Q: What does LDA on PBEsol geometries give for randomly placed Ge atoms on Cu sites in Cu (space group Fm-3m) (12.0 per 100 lattice sites)?
A: The density of states at the Fermi level is 0.30 states/(eV atom).

Q: What does r2SCAN on PBEsol geometries give for Nb randomly substituted for Al in CuAl2 (copper dialuminide) (space group I4/mcm) (11.9 defects per 100 lattice sites, i.e. 18% of the Al sublattice)?
A: The density of states at the Fermi level is 0.39 states/(eV atom).

Task: estimate the LDA on PBEsol geometries result for non-crystalline V3Si (melt-quench amorphous model, starting magnetic order ferromagnetic) (remark: a learned potential made the glass).
Answer: density of states at the Fermi level 0.91 states/(eV atom) and energy above the Pm-3n crystal 0.267 eV/atom

Task: estimate the r2SCAN on PBEsol geometries result for S randomly substituted for Al in NiAl (nickel monoaluminide) (space group Pm-3m) (2.8 defects per 100 lattice sites, i.e. 6% of the Al sublattice).
Answer: density of states at the Fermi level 0.38 states/(eV atom)

Q: What does r2SCAN on PBEsol geometries give for Co randomly substituted for Ni in NiSi2 (nickel disilicide) (space group Fm-3m) (12.1 defects per 100 lattice sites, i.e. 36% of the Ni sublattice)?
A: The density of states at the Fermi level is 0.12 states/(eV atom).

Q: What does LDA on PBEsol geometries give for F randomly substituted for Ir in IrAl (space group Pm-3m) (11.8 defects per 100 lattice sites, i.e. 24% of the Ir sublattice) (remark: the lattice partly rebuilt itself on relaxing; not fully relaxed)?
A: The density of states at the Fermi level is 0.23 states/(eV atom).

Q: What does RPBE on rescaled PBEsol geometries give for a free-standing 1.19 nm thick (0001) film of Co (space group P63/mmc) (6 atomic layers, with 9.6 O atoms/nm² adsorbed in an ordered layer on the top face)?
A: The DOS at EF per conductor atom is 1.04 states/(eV atom).

Task: estimate the LDA on PBEsol geometries result for non-crystalline Ta48N12O40 (generated by melt quenching) (remark: not fully relaxed; a learned potential made the glass).
Answer: density of states at the Fermi level 0.31 states/(eV atom)

Task: estimate the r2SCAN on PBEsol geometries result for W randomly substituted for Ti in TiSi2 (titanium disilicide) (space group Fddd) (11.9 defects per 100 lattice sites, i.e. 36% of the Ti sublattice).
Answer: density of states at the Fermi level 0.32 states/(eV atom)

Q: What does LDA on PBEsol geometries give for amorphous Ti48Al12O40 (melt-quenched) (remark: a learned potential made the glass)?
A: The density of states at the Fermi level is 0.58 states/(eV atom).

Q: What does LDA on PBEsol geometries give for amorphous Ir24Ta36N40 (melt-quenched) (remark: its elements have begun to separate, so it may depend on the cell's size; a learned potential made the glass)?
A: The density of states at the Fermi level is 0.36 states/(eV atom).

Q: What does RPBE on rescaled r2SCAN geometries give for an isolated [2-1-10] wire in vacuum, 1.18 nm in diameter, of Pt2Al3 (space group P-3m1) (29 atoms per unit cell, composition Al17Pt12) (remark: partly reconstructed from the ideal cut)?
A: The density of states at the Fermi level is 0.397 states/(eV atom).

Task: estimate the RPBE on rescaled r2SCAN geometries result for a free-standing 3.96 nm thick (010) film of ZrSi2 (space group Cmcm) (26 atomic layers, both faces Si-terminated and cut 2.14 Å above the next Zr layer).
Answer: density of states at the Fermi level 0.330 states/(eV atom)

Task: estimate the LDA on PBEsol geometries result for non-crystalline Ta24Ti36N40 (generated by melt quenching) (remark: a learned potential made the glass).
Answer: density of states at the Fermi level 0.52 states/(eV atom)

Q: What does LDA on PBEsol geometries give for atomic site-swapping disorder in OsSi (osmium monosilicide) (space group Pm-3m) (Bragg–Williams order parameter 0.75, with 1 for perfect order and 0 for complete disorder, initialized ferromagnetically) (remark: run without spin, though such a defect may be magnetic; the lattice partly rebuilt itself on relaxing; relaxed without spin)?
A: The density of states at the Fermi level is 0.27 states/(eV atom) and the total energy per atom referenced to the perfect lattice is 0.222 eV atom⁻¹.

Q: What does RPBE on rescaled r2SCAN geometries give for an isolated 1.94 nm thick (001) slab of Al3Zr (zirconium trialuminide) (space group I4/mmm) (D0_23, 13 layers, both faces aluminum-terminated, cutting plane 2.14 Å above the next aluminum/zirconium layer)?
A: The density of states at the Fermi level is 0.464 states/(eV atom).

Q: What does DFT-r2SCAN give for an isolated 2.32 nm thick (0001) slab of Ti (titanium) (space group P6_3/mmc) (thickness of 10 atomic planes) (remark: magnetic here, unlike the bulk, perhaps spuriously; functionals differ widely on its moments)?
A: The density of states at the Fermi level is 0.818 states/(eV atom).

Q: What does DFT-PBEsol give for Co randomly substituted for Si in Co2Si (dicobalt silicide) (space group Pnma) (defect concentration 9% on the Si sublattice, 3.1 per 100 sites overall, FM starting configuration) (remark: any ferromagnetism of this host is weak, and may not be real)?
A: The density of states at the Fermi level is 0.83 states/(eV atom).

Q: What does DFT-PBEsol give for Re randomly substituted for Mo in Mo (molybdenum) (space group Im-3m) (6.0 for every 100 atomic sites of the perfect crystal)?
A: The density of states at the Fermi level is 0.65 states/(eV atom).

Task: estimate the PBEsol on rescaled r2SCAN geometries result for a free-standing 0.43 nm diameter [110] nanowire of HfN (space group Fm-3m) (4 atoms per repeat, as Hf2N2) (remark: another spin state competes).
Answer: N(EF) (with broadening, EF within the gap) 0.0006 states/(eV atom)

Task: estimate the RPBE on rescaled r2SCAN geometries result for a free-standing 0.68 nm thick (11-20) film of Ru (space group P63/mmc) (5 atomic layers, with 5 O atoms/nm² adsorbed in an ordered layer on the top face) (remark: functionals differ widely on its moments).
Answer: DOS at EF per conductor atom 1.34 states/(eV atom)

Task: estimate the RPBE on rescaled r2SCAN geometries result for an isolated 0.65 nm thick (11-20) slab of MoP (molybdenum phosphide) (space group P-6m2) (4 atomic layers thick, top surface covered by an ordered nitrogen overlayer at 5.6 atoms nm⁻²) (remark: functionals differ widely on its moments).
Answer: DOS at EF per conductor atom 1.01 states/(eV atom)

Task: estimate the LDA on PBEsol geometries result for non-crystalline Ti48Al12C40 (generated by melt quenching) (remark: some light atoms bonded to each other; a learned potential made the glass).
Answer: density of states at the Fermi level 0.53 states/(eV atom)

Task: estimate the LDA on PBEsol geometries result for Ga randomly substituted for Ir in Ir (iridium) (space group Fm-3m) (2.9 for every 100 atomic sites of the perfect crystal).
Answer: density of states at the Fermi level 0.88 states/(eV atom)

Task: estimate the PBEsol on rescaled r2SCAN geometries result for an isolated 1.61 nm thick (10-10) slab of TaSi2 (tantalum disilicide) (space group P6_222) (atomic layers: 23, termination: Si on both faces, as-cut spacing to next Si layer: 0.66 Å).
Answer: density of states at the Fermi level 0.448 states/(eV atom)

Task: estimate the LDA on PBEsol geometries result for non-crystalline Ru36Si54O10 (generated by melt quenching) (remark: its elements have begun to separate, so it may depend on the cell's size; a learned potential made the glass).
Answer: density of states at the Fermi level 0.28 states/(eV atom)

Q: What does DFT-PBEsol give for Ta randomly substituted for Rh in Rh (rhodium) (space group Fm-3m) (12.0 for every 100 atomic sites of the perfect crystal)?
A: The density of states at the Fermi level is 1.1 states/(eV atom).

Q: What does DFT-PBEsol give for an isolated 2.94 nm thick (100) slab of Ni (nickel) (space group Fm-3m) (thickness of 17 atomic planes)?
A: The density of states at the Fermi level is 1.69 states/(eV atom).

Task: estimate the DFT-r2SCAN result for a free-standing 1.94 nm thick (100) film of IrSi (space group Pnma) (21 atomic layers, both faces Si-terminated and cut 1.00 Å above the next Ir layer).
Answer: density of states at the Fermi level 0.391 states/(eV atom)

Q: What does PBEsol + non-self-consistent spin-orbit coupling on rescaled r2SCAN geometries give for an isolated 1.19 nm thick (111) slab of Au (gold) (space group Fm-3m) (5 atomic layers thick, top surface covered by an ordered hydrogen overlayer at 6.8 atoms nm⁻²)?
A: The DOS at EF per conductor atom is 0.318 states/(eV atom).

Task: estimate the DFT-r2SCAN result for an isolated [110] wire in vacuum, 1.84 nm in diameter, of TiN (titanium nitride) (space group Fm-3m) (84 atoms per unit cell, composition Ti42N42) (remark: magnetic here, unlike the bulk, perhaps spuriously).
Answer: density of states at the Fermi level 0.341 states/(eV atom)

Task: estimate the LDA on PBEsol geometries result for Zn randomly substituted for Al in Al3Sc (scandium trialuminide) (space group Pm-3m) (5.8 defects per 100 lattice sites, i.e. 8% of the Al sublattice).
Answer: density of states at the Fermi level 0.32 states/(eV atom)